crystal; symmetry; case; functional; on-site force constant of Fe (softest direction) [eV/Å²]; on-site force constant of Fe (intermediate direction) [eV/Å²]; on-site force constant of Fe (stiffest direction) [eV/Å²]
bixbyite indium oxide; Ia-3, #206; Fe incorporated on the In sublattice (FeIn), indium site with S₆ site symmetry, charge +1, 4 unpaired electrons; GGA-PBEsol; 8.0; 18.1; 22.0